We ran r²SCAN+rVV10 on the ligand transfer F* + WCl6 → Cl* + WFCl5, which hands Cl to a top Hf atom (originally bonded to 6 F) on HfF4 surface with (100) orientation (1.52 nm² supercell) and found that its length of the new Cl-Hf bond in the product is 2.30 Å.